First-principles data

rhombohedral TiTaCN (R3m), B substitutional on C (BC), site fraction 1/7
functional: MACE-MPA-0 (machine-learned potential)
energy of substitution: 0.32 eV

rhombohedral Al6C3N2 (R-3m), P substitutional on C (PC) (4-fold site), site fraction 1/12
functional: PBEsol
remark: doubtful: it includes the strain energy of another functional's geometry
energy of substitution: 1.09 eV

tetragonal Ca2Pt4ZnSi3 (P-4m2), Ag substitutional on Pt (AgPt) (site 2 of 3), site fraction 1/16
functional: PET-MAD-S 1.6 (machine-learned potential)
energy of substitution: 1.70 eV

cubic ScCu4Sn (F-43m), Zn substitutional on Cu (ZnCu), site fraction 1/16
functional: SevenNet-l3i5 (machine-learned potential)
energy of substitution: -0.02 eV

SrCu2SnSb2 (P-3m1), P substituting for Sb, 1 in 8
functional: PET-OMAD-S (machine-learned potential)
energy of substitution: -0.34 eV

monoclinic Ag4Zn (C2/m), Pt substitutional on Ag (PtAg), site fraction 1/24
functional: BEEF-vdW
remark: doubtful: it includes the strain energy of another functional's geometry
energy of substitution: -0.43 eV

trigonal SrRu2O6 (P-31m), Fe substitutional on Ru (FeRu), site fraction 1/6
functional: r²SCAN+rVV10
remark: doubtful: it includes the strain energy of another functional's geometry
energy of substitution: -2.85 eV

La2ScTaO7 (Imma), Sn substituting for Sc, 1 in 4
functional: r²SCAN
energy of substitution: 6.91 eV

cubic Y4IrIn (F-43m), Co substitutional on Ir (CoIr), site fraction 1/4
functional: PBEsol
energy of substitution: 1.57 eV

tetragonal La2Ru2GeSi (P4mm), Pb substitutional on Si (PbSi), site fraction 1/4
functional: r²SCAN
energy of substitution: 1.53 eV

hexagonal Hf3Rh2In3 (P-62m), Pt substitutional on Rh (PtRh), site fraction 1/6
functional: vdW-DF-cx
remark: doubtful: it includes the strain energy of another functional's geometry
energy of substitution: -0.35 eV

stannite copper manganese tin selenide, Pb substitutional on Sn (PbSn), site fraction 1/4
functional: r²SCAN
energy of substitution: 0.44 eV

monoclinic KYSiS4 (P2_1), Hf substitutional on Y (HfY), site fraction 1/4
functional: PET-OMat-S (machine-learned potential)
energy of substitution: 1.98 eV

Zn2GaNO2 (Cmc21), Pb substituting for Ga, 1 in 6
functional: r²SCAN+rVV10
energy of substitution: 3.94 eV

monoclinic Sc3In2AlN6 (P2/m), Si substitutional on In (SiIn), site fraction 1/4
functional: r²SCAN
energy of substitution: -0.37 eV

CsCl-type CoFe, vanadium substitutional on Co, site fraction 1/16
functional: PBEsol
remark: doubtful
energy of substitution: -0.04 eV